DFT results

We ran rev-vdW-DF2 on the ML ZrS2/ML Al2Se3 vdW heterostructure (Al2Se3 in the polar α-In2Se3 phase) (1×1 on 1×1, polar layer lattice-matched by strain and polarized toward ZrS2, contact on its tetrahedral side) (remark: not checked against measurements; rough, as the gap is nearly or fully closed) and found that its valence band maximum relative to the vacuum above is -5.483 eV and its conduction band minimum relative to the vacuum above is -5.523 eV.
We ran rev-vdW-DF2//r2SCAN+rVV10 on the reaction Ga (adatom) + In (top layer) → Ga (top layer) + In (adatom) (an adatom's exchange into the top layer) on clean (11-20) face of InN (periodic surface cell, 1.40 nm²) (remark: not checked against measurements) and found that its activation barrier (largest rise from a minimum to a saddle) is 1.10 eV.
When CH2NH adsorbed on Al/Ru-terminated RuAl(110) is calculated with rev-vdW-DF2, the N-H bond length within the adsorbate is 1.02 Å.
We ran r2SCAN on HSE06 geometries on Ag on Hf's site in monoclinic HfO2 (P21/c) (charge +2, spin 1/2, about C1 symmetry, nucleus: Ag with 6 O at 1.95 to 2.10 Å, part of the defect, 2.84 Å from the atom with the most spin) and found that its net spin on the atom (in its Voronoi cell) is -0.003 electrons.
We ran RPBE on a Si3≡C• dangling bond near the SiO2/4H-SiC polar-face interfaces, model 2 (0.8 Å into the 4H-SiC from interface 2, the C face, (000-1), of 4H-SiC against SiO2, total charge 0, reaction: C• + H2 → C-H + H) (remark: one path at one site in one model; the start is hardly a minimum; the same calculation in HSE06 missed its lab check) and found that its reaction energy (final less initial state) is -0.04 eV.
We ran ωB97X-D3(BJ) on the HfCl2F2 + HF → HfClF3 + HCl TS (protolysis, gas phase) (on the singlet potential energy surface) and found that its Hf-Cl distance (breaking bond) is 2.63 Å, its Hf-Cl Mayer bond order (breaking bond) is 0.53, its H-F distance (breaking bond) is 1.22 Å, its H-F Mayer bond order (breaking bond) is 0.36, its Hf-F distance (forming bond) is 2.10 Å and its Hf-F Mayer bond order (forming bond) is 0.56.
We ran r2SCAN ΔSCF on r2SCAN+rVV10 geometries on a surface O atom (bonded to 2 Al, and to Sb of the adsorbate; accepting an H bond from O; 0.1 Å above the adsorbate-free surface's top heavy atom) beside the adsorbed product of the step O-H* + Sb(NMe2)3 → O-Sb(NMe2)2* + HNMe2 on hydroxylated α-Al2O3(0001) (15.3 bridging OH/nm²) (surface concentration Γ = 0.73 nm⁻²) (remark: its lab check passed, but had no case like this; the product may have lower forms; less sure, as electrons probably drifted into a level that the hole pulls down) and found that its core-level O 1s binding energy (from the vacuum level of the adsorbate-free surface, calibrated to one measured line) is 534.43 eV, its core-level O 1s binding-energy shift (relative to the substrate's own line) is 0.19 eV and its final-state (screening) part of the O 1s shift (relative to the substrate's own line) is -0.28 eV.
We ran r2SCAN on a Ga atom (bonded to 5 O; 3.85 Å from the defect) at an O vacancy holding two H (charge 0; as two H on metals; the missing O was bonded to 3 Ga and 1 Zn; nearest metals Ga at 1.7 Å, Ga at 2.0 Å, Ga at 2.4 Å, Zn at 2.7 Å and Ga at 3.5 Å) in amorphous indium gallium zinc oxide with an atomic ratio of In:Ga:Zn = 1:4:1 (remark: such values missed their lab check; a learned potential made the glass) and found that its quadrupole coupling C_Q of ⁷¹Ga is 11.8 MHz and its field-gradient asymmetry η is 0.80.
When the metathesis reaction RhH2F4 + BH3 → RhH3F3 + BH2F in the gas phase is calculated with PW6B95-D3(BJ)//ωB97X-D3(BJ) (remark: not checked against measurements; a species has a lower, rearranged form; a species is a high-lying quartet, not what would really form), the reaction enthalpy at 298 K is -280.6 kJ/mol.
When the N_O-Si_Hf complex in zircon-type HfSiO4 (charge -2, spin 1/2, about C1 symmetry, nucleus: O with 1 Si at 1.59 Å and 1 Hf at 2.07 Å, 2.81 Å from the atom with the most spin) is calculated with HSE06, the isotropic ¹⁷O hyperfine coupling a is -51.4 MHz, the axial ¹⁷O hyperfine coupling b (A∥ = a + 2b) is -3.90 MHz, the quadrupole coupling eQVzz/h of ¹⁷O is -2.76 MHz, the field-gradient asymmetry η is 0.13, the net spin on the atom (in its Voronoi cell) is 0.047 electrons and the net s spin on the atom (in its PAW sphere) is 0.006 electrons.
When a surface Ru atom (bonded to O and 9 Ru, and to Mo of the adsorbate; 1.3 Å below the adsorbate-free surface's top heavy atom) beside intact adsorbed Mo(NtBu)2(NMe2)2 on Ru(0001) with one hcp-bound O atom per four top-layer Ru atoms (2×2 periodicity) (surface concentration Γ = 0.57 nm⁻²) is calculated with RPBE ΔSCF on r2SCAN+rVV10 geometries (remark: its lab check passed, but had no case like this), the core-level Ru 3d5/2 binding energy (from the Fermi level, calibrated to one measured line) is 279.79 eV and the core-level Ru 3d5/2 binding-energy shift (relative to the substrate's own line) is -0.21 eV.
When Ca_Al in cubic OsAl (Pm-3m, #221) is calculated with r2SCAN, the Bader charge of Ca is 1.13 e, the magnetic moment of Ca is 0 μB, the relaxation volume is 10.1 Å³, the shortest Ca-Os distance is 2.72 Å and the shortest Ca-Al distance is 2.99 Å.
When t-phase ZrO2 (space group P42/nmc) with 12.5 cation% Ce (on a (001) polar-phase template at +2% epitaxial strain, in its own energetically favored orientation, one Zr28Ce4O64 quasirandom configuration) is calculated with r2SCAN+rVV10 (remark: this method missed its lab check; the tetragonal cell is distorted, and is tetragonal only on average), the energy relative to the polar Pca21 film is -2.7 meV per formula unit.
We ran rev-vdW-DF2//r2SCAN+rVV10 on the reaction Hf(OCH3)4* → Hf vacancy + Hf(OCH3)4(g) at a top Hf atom (originally bonded to 6 F) on (-111) facet of HfF4 (1.78 nm^2 surface supercell) (remark: not checked against measurements; a state may be metastable) and found that its desorption energy of the etch product is 3.17 eV.
We ran ωB97M-V/C-PCM//B3LYP-D4 on the aqueous cleavage of the Zn-O bond of Zn(OH)(H2O)2-OZn(OH)(H2O)2 (a cluster model of an oxide of In, Ga, Zn or Sn, such as IGZO or ITO) by NH2OH (by its O) (microsolvated by 3 additional H2O, etchant at 1 M, associative route (new group binds the metal first), not the lowest identified) (remark: this method missed its lab check; the metal has fewer neighbors than in many solids, so may react far more easily than its film; the metal may hold too few waters; ωB97M-V's barriers on metals are below measured ones; forms with a further bridge, which can be much lower, were left out) and found that its Gibbs energy barrier at 25 °C (largest rise from the reactants or any minimum reached first) is 37.8 kJ/mol.
We ran r2SCAN on O-vacancy defect near the interface between HfO2 and Si(001) (6.5 Å into the amorphous HfO2 from interface 1, the upper (001) face of Si against HfO2, total charge 0, reaction: the O vacancy + H2 → 2 H on its cations) (remark: one path at one site in one model; the H2 is bound to the site; a doubtful saddle; no saddle lies above both ends; not checked against measurements) and found that its reverse barrier is 1.96 eV.
We ran r2SCAN on Pd_Y in monoclinic YAl3N4 (Cm, #8) (atomically ordered alloy) and found that its distance from the Pd atom to its nearest neighbour, N (charge +3) is 1.82 Å, its displacement of the Pd atom from the lattice site (charge +3) is 0.62 Å, its distance from the Pd atom to its nearest neighbour, N (charge +2) is 1.94 Å, its displacement of the Pd atom from the lattice site (charge +2) is 0.07 Å, its distance from the Pd atom to its nearest neighbour, N (charge -1) is 2.12 Å and its displacement of the Pd atom from the lattice site (charge -1) is 0.12 Å.
We ran PBEsol on HSE06 geometries on Re_Si in β-Si3N4 (q = +1, S = 1, approx. Cs point group) and found that its net spin on all the N atoms is 0.65 electrons, its net spin on all the Re atoms is 1.21 electrons and its net spin on all the Si atoms is 0.14 electrons.
We ran HSE06 on r2SCAN geometries on a Zn atom (neighbours O at 1.92, 1.93, 1.93 and 2.25 Å; nearest metal In at 3.23 Å; 2.86 Å from the defect) at interstitial H (charge +1; as a hydroxyl; nearest metals In at 2.5 Å, In at 2.6 Å, Zn at 2.7 Å, In at 2.8 Å and Zn at 2.9 Å) in amorphous indium zinc oxide with an atomic In:Zn ratio of 2:1 (remark: such values missed their lab check; a learned potential made the glass) and found that its quadrupole coupling C_Q of ⁶⁷Zn is 36.4 MHz and its field-gradient asymmetry η is 0.35.
We ran r2SCAN-D4//ωB97X-D3(BJ) on the gas-phase dissociation TiH(vinyl)3 → TiH(vinyl)2 + C2H3 (remark: not checked against measurements) and found that its bond dissociation energy at 0 K is 2.77 eV.
We ran r2SCAN+rVV10 on Pca2₁ Hf0.5Zr0.5O2 with 6.25% Al on cation sites and 3.12% F on anion sites (zero external stress, one Hf15Zr15Al2O62F2 SQS supercell, one domain, index 1 for the long axis and 3 for the polar axis, pointing along P relative to fluorite) (remark: not checked against measurements) and found that its piezoelectric constant e33 is -1.52 C/m², its piezoelectric constant e31 is -2.11 C/m², its piezoelectric constant e32 is -1.73 C/m², its piezoelectric constant e15 is -0.39 C/m² and its piezoelectric constant e24 is 0.60 C/m².
When the aqueous conversion of [Ce(H3SiO4)2(OH)(H2O)4] (distorted capped trigonal prismatic, doublet, ligand bound by 2 O, protonated at O ×6) to [Ce(H2SiO4)(H3SiO4)(H2O)5] (dodecahedral, doublet, ligand bound by 3 O, protonated at O ×5) (balanced by liquid water; ligand, in any protonation state: silicate) is calculated with ωB97M-V/SMD//B3LYP-D4 with no outer waters (remark: not checked against measurements), the standard Gibbs energy change at 25 °C is 14.4 kJ/mol.
When SiH2Cl on Si-terminated tetragonal WSi2(112) with 14.5 preadsorbed F atoms per nm² (cell cross-section 1.24 nm^2) is calculated with RPBE//rev-vdW-DF2 (remark: the same calculation in rev-vdW-DF2 missed its lab check on clean surfaces; the surface itself rearranges; the layer rearranges into a lower form than its reference; the layer has a lower arrangement that the search missed; may include a further rebuilding of the surface), the formation energy (against SiH4(g), HCl(g) and H2(g)) is 0.35 eV and the change in adsorption energy from the clean surface (positive if weaker) is 1.55 eV.
When the reaction HCOOH* + Cl* → HCOO* + HCl* on Ir(111) precovered with 7.8 Cl per nm² (1.03 nm² cell) is calculated with optB88-vdW//rev-vdW-DF2 (remark: the same calculation in rev-vdW-DF2 missed its lab check on clean surfaces' barriers; the search may have missed a lower arrangement of the layer; it binds differently on the clean surface), the energy of the transition state less that on the clean surface, both relative to the gas is 1.65 eV.